DFT results

Within r²SCAN, α-Hf(0001) (terminated by Hf over Hf) is found to have a surface formation energy of 1.95 J m-2.
Within r²SCAN, the (100) surface of NdNiGa2 in Cmmm (ending in NdNiGa2 over NdNiGa2) is found to have a surface formation energy of 1.44 J m-2.
Within r²SCAN, orthorhombic IrY₃(010) in Pnma (terminated by Y over YIr) is found to have a surface formation energy of 1.02 J m-2.
Within r²SCAN, orthorhombic ZnY₂BaO₅(001) in Pnma (terminated by BaO over Y) is found to have a surface formation energy of 1.26 J m-2.
Within r²SCAN, melilite-type MgSr₂Si₂O₇(100) (terminated by O over Sr) is found to have a surface formation energy of 1.46 J m-2.
Within r²SCAN, rhombohedral Sn₄Ni₃(0001) in R3̄m (terminated by Sn over Ni) is found to have a surface formation energy of 0.84 J m-2.
rhombohedral Bi₃Sn(101̄1) in R3̄m (terminated by 2 Bi over SnBi) was studied in r2SCAN+rVV10, where its surface formation energy equals 0.48 J m-2.
orthorhombic Sc₄As₃Se(110) in Cmmm (terminated by half a plane of AsSe over 2 Sc) was studied in r²SCAN, where its surface formation energy equals 1.48 J m-2.